First-principles data

crystal  space group  functional  volume [Å3/atom]
orthorhombic BeP  Pbca  r2SCANh  13.3